Simulation summary

- Li2CdSTe in P3m1: PET-OMat-S (machine-learned potential) elastic constant C44 9.47 GPa, Poisson's ratio (Hill average) 0.339, longitudinal speed of sound in a polycrystal 3.258 km/s, transverse speed of sound in a polycrystal 1.608 km/s, elastic Debye temperature 189.6 K
- Al$_{2}$CrCuRh$_{4}$ in P4/mmm, No. 123: SevenNet-l3i5 (machine-learned potential) elastic constant C44 105.2 GPa, Poisson's ratio (Hill average) 0.357, longitudinal speed of sound in a polycrystal 5.817 km/s, transverse speed of sound in a polycrystal 2.745 km/s, elastic Debye temperature 387.2 K
- IrMn$_{4}$Ta$_{5}$ in P4/mmm, No. 123: MACE-MPA-0 (machine-learned potential) elastic constant C44 96.90 GPa, Poisson's ratio (Hill average) 0.347, longitudinal speed of sound in a polycrystal 4.726 km/s, transverse speed of sound in a polycrystal 2.290 km/s, elastic Debye temperature 312.5 K
- Zr4TaGe3 in I4/mcm: PET-OMat-S (machine-learned potential) elastic constant C44 25.05 GPa, Poisson's ratio (Hill average) 0.333, longitudinal speed of sound in a polycrystal 4.867 km/s, transverse speed of sound in a polycrystal 2.438 km/s, elastic Debye temperature 304.8 K
- W2Co3Cu in R-3m, on the lattice of Nb2Co3Cu: PET-OMat-S (machine-learned potential) elastic constant C44 93.27 GPa, Poisson's ratio (Hill average) 0.293, longitudinal speed of sound in a polycrystal 5.069 km/s, transverse speed of sound in a polycrystal 2.742 km/s, elastic Debye temperature 387.4 K
- HfZnZr$_{4}$ in P4/mmm, No. 123: PET-OMat-S (machine-learned potential) elastic constant C44 57.82 GPa, Poisson's ratio (Hill average) 0.310, longitudinal speed of sound in a polycrystal 4.290 km/s, transverse speed of sound in a polycrystal 2.252 km/s, elastic Debye temperature 269.0 K
- Mg$_{2}$Pb$_{2}$Se$_{5}$Sn in R3m, No. 160: PET-MAD-S 1.6 (machine-learned potential) elastic constant C44 36.86 GPa, Poisson's ratio (Hill average) 0.276, longitudinal speed of sound in a polycrystal 3.809 km/s, transverse speed of sound in a polycrystal 2.118 km/s, elastic Debye temperature 238.8 K
- CoGa$_{4}$RuSc$_{3}$ in P-6, No. 174: SevenNet-l3i5 (machine-learned potential) elastic constant C44 34.94 GPa, Poisson's ratio (Hill average) 0.373, longitudinal speed of sound in a polycrystal 4.955 km/s, transverse speed of sound in a polycrystal 2.233 km/s, elastic Debye temperature 294.2 K